First-principles data

dehydrated a-SiO<sub>2</sub> (1.4 free OH nm⁻², strained and exposed Si), MoO2Cl2 adsorbed on a full inhibitor layer of butanethiol (bound by BuSH → C4H9S* + H*; 0.7 per nm²), lateral cell area 1.45 nm², under 10 Pa of gas | transition-state theory on optB88-vdW//r²SCAN+rVV10 (remark: not checked against measurements; one patch of a glass that a learned potential made; the slab has a lower form; with estimated vibrations) | log10 of the equilibrium fractional coverage by the intact molecule at 400 °C, ignoring reactions: -7.8
bare TiN(100) surface, tricarbonyl(trimethylenemethane)ruthenium adsorbed on a full inhibitor layer of butylphosphonic acid (bound by BuPO3H2 → PC4H10O3* + ½ H2; 5.6 per nm²), lateral cell area 1.78 nm², under 10 Pa of gas | transition-state theory on rev-vdW-DF2//r²SCAN+rVV10 (remark: not checked against measurements; its electronic state is in doubt; with estimated vibrations) | log10 of the equilibrium fractional coverage by the intact molecule at 250 °C, ignoring reactions: -11.5